Fe_Ga near the SiO₂/GaN heterointerface on the polar faces (3.2 Å into the GaN from interface 1, the Ga face, (0001), of GaN against SiO2) was studied in HSE06 (remark: one site in one model), where its transition level above valence band of GaN (0/-1) equals 2.42 eV. Within r2SCAN, V_N defect in the interface region of Al₂SiO₅ on GaN(0001) (0.8 Å into the GaN from interface 2, the N face, (000-1), of GaN against Al2SiO5) (remark: one site in one model; a metastable level in HSE06; includes a wider rearrangement of the stack; the same calculation in HSE06 missed its lab check) is found to have a transition level above valence band of GaN (+3/+2) of 0.19 eV and a transition level above valence band of GaN (+2/+1) of 0.16 eV. Within HISS, a dangling bond on a Si atom bonded to three N, with Br added, near the interface of Si₃N₄ on the polar orientations of GaN (1.0 Å into the amorphous Si3N4 from interface 2, the N face, (000-1), of GaN against Si3N4) (remark: one site in one model; a lower structure may be missing; the passivant doesn't stay bonded at the defect; the defect moves or rebonds away from this site; a nearby site is lower; a lower state of another sort isn't counted; its rebonding leaves an atom further out short of a bond; the same calculation in HSE06 missed its lab check) is found to have a transition level above valence band of GaN (+2/+1) of 1.11 eV.